formula, space group, case, functional, remark, surface energy [J/m²]
NiFe, P4/mmm, "(110) surface, 3.4 Å film", PBE, doubtful: it includes the strain energy of another functional's geometry, 2.5
Ti2SiGe, C2/m, "(100) surface, 8.7 Å film", WC, doubtful: it includes the strain energy of another functional's geometry, 1.3
InGaNAs, R3m, "(11-20) surface, 3.7 Å film", PET-MAD-S 1.6 (machine-learned potential), -, 0.0
CoP, Pnma, "(001) surface, 10.9 Å film", PBEsol, -, 1.8
Pb₂SSe(11-20) surface, R-3m, 6.5 Å thin film, PBE, -, 0.5
marcasite-type ruthenium diarsenide(100) surface, -, 10.9 Å thin film, LDA, doubtful: it includes the strain energy of another functional's geometry, 2.4
MoW(100) surface, C2/m, 13.3 Å thin film, PET-MAD-S 1.6 (machine-learned potential), -, 3.3
AlGaIn₂As₃P(010) surface, Cm, 10.3 Å thin film, PBE, doubtful: it includes the strain energy of another functional's geometry, 0.6